Simulation summary

- amorphous indium gallium oxide with an atomic In:Ga ratio of 3:1, O atom (bonded to 4 In; 2.89 Å from the defect) at an O vacancy holding two H (charge 0; as two H on metals; the missing O was bonded to 2 In and 2 Ga; nearest metals Ga at 2.1 Å, In at 2.1 Å, Ga at 2.2 Å, In at 2.5 Å and Ga at 3.3 Å): r2SCAN meta-GGA (remark: not checked against measurements; a learned potential made the glass; with the core hole its sign may differ) initial-state O 1s core-level binding energy shift relative to the O average in the defect-free film 0.08 eV, O 1s binding energy shift without final-state effects, relative to the same atom in the absence of the defect 0.06 eV
- amorphous InGaZnO4 (cooled at 3 K/ps), O atom (bonded to 1 In, 1 Ga and 2 Zn; 3.91 Å from the defect) at interstitial H (charge -1; as H on metal; nearest metals Ga at 1.7 Å, Zn at 1.9 Å, Ga at 2.4 Å, Ga at 2.6 Å and Ga at 3.2 Å): r2SCAN meta-GGA (remark: not checked against measurements; a learned potential made the glass; usually not the lowest form at this charge; without the cell's charged background, about 0.2 eV higher per unit of positive charge; with the core hole its sign may differ) initial-state O 1s core-level binding energy shift relative to the O average in the defect-free film 0.21 eV, O 1s binding energy shift without final-state effects, relative to the same atom in the absence of the defect -0.09 eV
- amorphous gallium zinc oxide with an atomic Ga:Zn ratio of 1:5, O atom (bonded to 1 Ga and 3 Zn; 2.94 Å from the defect) at interstitial H (charge -1; as H on metal; nearest metals Zn at 1.7 Å, Zn at 1.8 Å, Zn at 2.6 Å, Zn at 3.3 Å and Zn at 3.3 Å): r2SCAN meta-GGA (remark: not checked against measurements; a learned potential made the glass; usually not the lowest form at this charge; without the cell's charged background, about 0.2 eV higher per unit of positive charge; with the core hole its sign may differ) initial-state O 1s core-level binding energy shift relative to the O average in the defect-free film 0.33 eV, O 1s binding energy shift without final-state effects, relative to the same atom in the absence of the defect -0.10 eV
- amorphous In-Ga oxide (In:Ga = 1:1), O atom (neighbours Ga at 1.97 Å (which has 5 O), In at 2.13 Å (6 O), In at 2.19 Å (6 O); 2.42 Å from the defect) at interstitial H (charge -1; as H on metal; nearest metals Ga at 1.6 Å, Ga at 2.0 Å, Ga at 2.8 Å, In at 3.2 Å and In at 3.2 Å): r2SCAN meta-GGA (remark: not checked against measurements; a learned potential made the glass; usually not the lowest form at this charge; without the cell's charged background, about 0.2 eV higher per unit of positive charge; with the core hole its sign may differ) initial-state O 1s core-level binding energy shift relative to the O average in the defect-free film -0.16 eV, O 1s binding energy shift without final-state effects, relative to the same atom in the absence of the defect -0.56 eV
- amorphous phase of In-Ga-Zn-O with 1:3:6 cation stoichiometry, O atom (bonded to 1 In, 1 Ga and 2 Zn; 3.12 Å from the defect) at an O vacancy holding one H (charge +1; as H on metal; the missing O was bonded to 1 In and 2 Zn; nearest metals Zn at 1.9 Å, In at 2.1 Å, Zn at 2.4 Å, Zn at 3.0 Å and Zn at 3.0 Å): r2SCAN meta-GGA (remark: not checked against measurements; a learned potential made the glass; without the cell's charged background, about 0.2 eV higher per unit of positive charge; with the core hole its sign may differ) initial-state O 1s core-level binding energy shift relative to the O average in the defect-free film 0.19 eV, O 1s binding energy shift without final-state effects, relative to the same atom in the absence of the defect 0.21 eV
- amorphous phase of In-Ga-Zn-O with 1:1:2 cation stoichiometry, O atom (bonded to 1 In and 3 Zn; 3.71 Å from the defect) at an O vacancy holding one H (charge +1; as H on metal; the missing O was bonded to 1 In and 3 Zn; nearest metals Zn at 1.8 Å, In at 2.1 Å, Zn at 2.3 Å, Zn at 2.5 Å and Zn at 3.6 Å): r2SCAN meta-GGA (remark: not checked against measurements; a learned potential made the glass; without the cell's charged background, about 0.2 eV higher per unit of positive charge; with the core hole its sign may differ) initial-state O 1s core-level binding energy shift relative to the O average in the defect-free film 0.28 eV, O 1s binding energy shift without final-state effects, relative to the same atom in the absence of the defect 0.25 eV
- amorphous In-Zn oxide (In:Zn = 1:1), O atom (bonded to 3 In and 1 Zn; 2.99 Å from the defect) at an O vacancy holding one H (charge +1; as H on metal; the missing O was bonded to 2 In and 1 Zn; nearest metals In at 2.0 Å, Zn at 2.1 Å, In at 2.2 Å, In at 3.1 Å and Zn at 3.7 Å): r2SCAN meta-GGA (remark: not checked against measurements; a learned potential made the glass; without the cell's charged background, about 0.2 eV higher per unit of positive charge; with the core hole its sign may differ) initial-state O 1s core-level binding energy shift relative to the O average in the defect-free film 0.03 eV, O 1s binding energy shift without final-state effects, relative to the same atom in the absence of the defect 0.21 eV
- amorphous-phase In2O3, O atom (neighbours In at 2.13 Å (which has 5 O), In at 2.24 Å (5 O), In at 2.29 Å (5 O), In at 2.52 Å (6 O); 2.71 Å from the defect) at an O vacancy (charge +2; the missing O was bonded to 3 In; nearest metals In at 2.2 Å, In at 2.4 Å, In at 2.6 Å, In at 3.2 Å and In at 3.6 Å): r2SCAN meta-GGA (remark: not checked against measurements; a learned potential made the glass; without the cell's charged background, about 0.2 eV higher per unit of positive charge; with the core hole its sign may differ) initial-state O 1s core-level binding energy shift relative to the O average in the defect-free film 0.46 eV, O 1s binding energy shift without final-state effects, relative to the same atom in the absence of the defect 0.41 eV